Computed values

Calculations on C2H6Mg in P21/c with rVV10 yield an electron effective mass of 0.47 electron masses.

Calculations on bismuth oxyfluoride in R-3m with r2SCAN+D3(BJ) yield an electron effective mass of 0.53 electron masses.

Calculations on hexaiododisilane in R-3 with TASK yield an electron effective mass of 1.79 electron masses.

Calculations on InB4N5 in I-4 with HSE06 yield an electron effective mass of 0.58 electron masses.

With r2SCAN+D4+SOC, we obtain for Cu2CdSiS2Se2 in C2 an electron effective mass of 0.16 electron masses.

With r2SCAN+rVV10+SOC, we obtain for Cs3NbSe2Te2 in Fmm2 an electron effective mass of 0.99 electron masses.

With r2SCAN, we obtain for AuGaS2 in I-42d an electron effective mass of 0.08 electron masses.

With PBEsol, we obtain for B4 magnesium selenide an electron effective mass of 0.19 electron masses.

Calculations on C2H5N3O3 in Cc (external pressure of 3 GPa) with LDA yield an electron effective mass of 2.15 electron masses.

Calculations on Ba3SrPb2O8 in Amm2 (cell parameters taken from Ba3SrSn2O8) with PBEsol yield an electron effective mass of 0.41 electron masses.

Calculations on Ba2P2O7 in C2/m with PBEsol yield an electron effective mass of 0.50 electron masses.

With MVS, we obtain for CsCoS2 in R3m (cell parameters taken from CsIrS2) an electron effective mass of 0.74 electron masses.

With mBJ, we obtain for BeP2 in P21/c (at 10 GPa) (remark: doubtful) an electron effective mass of 0.46 electron masses.

With rVV10, we obtain for C20H16Br2 in P-1 ((001) biaxial strain, ε = +0.8%) (remark: doubtful) an electron effective mass of 1.58 electron masses.

With WC, we obtain for KAg2AsCl6 in R-3 an electron effective mass of 1.05 electron masses.

Calculations on Ba2AgAuTe2F2 in P-4m2 with PBEsol yield an electron effective mass of 0.25 electron masses.